- Sr2FePtO6 [P21/c]: r2SCAN+U magnetization M 0.60 μ_B/atom
- Ba2Mg(BO3)2 [R-3m], point defect Dy(Ba): r2SCAN with HSE06 band edges (remark: 4f levels left out) charge-state transition level (+/0) referenced to the VBM 4.59 eV, charge-state transition level (+/0) under the CBM 2.02 eV, charge-state transition level (0/-) referenced to the VBM 5.37 eV, charge-state transition level (0/-) under the CBM 1.23 eV, charge-state transition level (-/2-) referenced to the VBM 6.31 eV, charge-state transition level (-/2-) under the CBM 0.29 eV
- La6PS5 [C2/m], (131) surface, ending in La6PS5 over La6PS5: r2SCAN+rVV10 surface energy 0.84 J/m²
- Rb2Hg3S4 [Ibam], point defect F(S), in the growth that favours it most: r2SCAN+rVV10 with HSE06 band edges E_form at the VBM (q = +1) -0.14 eV, E_form at the VBM (q = 0) 1.66 eV, E_form at the VBM (q = -1) 2.90 eV